vdW-DF3-opt1 gives ordered Hg₀.₅Mg₀.₅Se [Pmc2₁] (+3.6% biaxial strain in the (001) plane, other dimensions held) a total energy per atom referenced to zero strain of 22.15 meV per atom and a half-trace of the in-plane stress tensor (compression negative) of 3.352 GPa. Stillinger-Weber (force field) predicts that Hg5ZnS2Te4 [P3m1] has a polycrystalline shear modulus in the Voigt-Reuss-Hill approximation of 16.80 GPa, an E_Hill of 45.34 GPa, a C11 of 72.03 GPa, a C12 of 38.39 GPa, a C13 of 37.23 GPa and a C33 of 81.37 GPa. PBEsol predicts that Cd₃BeTeS₃ [R3m] has a bulk modulus K of 60 GPa. HSE06 gives GaCu₂ [P3̄m1] an E_f of -0.1 eV/atom. PBEsol gives Al₅RhTi₂ [Cmmm] an electron-phonon resistivity at 300 K of 23 uOhm cm. r2SCAN gives ordered Si₀.₅Ge₀.₅ [Fmmm] (-0.5% biaxial strain in the (001) plane) a volume per atom of 22 Å³ per atom. optPBE-vdW predicts that InSbSSe₂ [P3m1] (remark: without LO-TO splitting) has an ω_max(Γ) of 213 cm-1. PET-OMat-S (machine-learned potential) predicts that Cd₅MgSe₂Te₄ [P3m1] has a lowest optical phonon frequency at Γ (imaginary shown as negative) of 18.66 cm-1, a κ_l,avg (300 K) of 3.179 W/m-K, a κ_lat ⊥ c at 300 K of 3.284 W/m-K, a c-axis lattice thermal conductivity at 300 K of 2.969 W/m-K and an orientation-averaged phonon thermal conductivity at 300 K for isotopically pure material of 3.225 W/m-K. LDA predicts that Bi₄SnSe₇ [P3̄m1] has a calculated electronic band gap of 0.0 eV. rMS-RPBEl gives MgCaBa [I4mm] an E_f of 0.0 eV/atom. PET-OMat-S (machine-learned potential) gives ZrHf₃CN₃ [Pm3̄m] (+1.6% biaxial strain in the (110) plane, other dimensions held) a lowest optical phonon frequency at Γ (imaginary shown as negative) of 137.4 cm-1. PBEsol predicts that AlCuTa [P6̄2m] has a DOS within ~0.2 eV of E_F of 0.530 states/eV per atom, a polycrystalline shear modulus in the Voigt-Reuss-Hill approximation of 83.15 GPa, an E_Hill of 215.0 GPa, a C11 of 262.0 GPa, a C12 of 101.9 GPa and a C13 of 147.5 GPa. LDA gives SnHg₃SeTe₃ [P4/mmm] (remark: doubtful: it includes the strain energy of another functional's geometry) an E_f of -0.1 eV/atom. HSE06+BSE predicts that TaLaSr₂O₆ [R3̄] (remark: doubtful) has an E_b^exc of the direct-exciton ground state of 0.778 eV, an energy of the first bright exciton of 4.854 eV and a BSE refractive index at 589 nm of 2.135. LDA predicts that BiLuO₂I₂ [P4mm] (remark: without LO-TO splitting) has an ω_max(Γ) of 489 cm-1. PBEsol gives HfV2N [P4/nmm] (on the lattice of HfTa2N) a lowest optical phonon frequency at Γ (imaginary shown as negative) of 65.63 cm-1.